Computed values

* protonolysis reaction WCl5I(g) + HI(g) → WCl4I2(g) + HCl(g): ωB97X-D3(BJ) new W–I bond length in the first product 2.63 Å, MBO of the newly formed W–I bond in product 1 1.20, W Hirshfeld charge (first product) 0.48 e, new H–Cl bond length in the second product 1.28 Å, MBO of the newly formed H–Cl bond in product 2 0.99